{"formula": "PdAs2F12", "sg": "P-1", "xc": "rev-vdW-DF2", "remark": "doubtful", "conduction-band effective mass [m_0]": 3.80}
{"formula": "Al4P3Bi", "sg": "I-42m", "xc": "GGA-PBEsol", "conduction-band effective mass [m_0]": 0.24}
{"formula": "SiSe2", "sg": "P-3m1", "case": "+0.75% biaxial strain in the (0001) plane", "xc": "LDA", "remark": "doubtful: the gap is so narrow that the bands may be inverted", "conduction-band effective mass [m_0]": 0.28}
{"formula": "NaLiMgZrSe4", "sg": "P2/m", "case": "-1% uniaxial strain along [100]", "xc": "SCAN", "conduction-band effective mass [m_0]": 0.49}